We ran r2SCAN with HSE06 band edges on the nickel monosilicide–H-terminated diamond (110) interface (remark: this method failed its lab check) and found that its electron barrier is 4.92 eV and its hole barrier is 0.38 eV.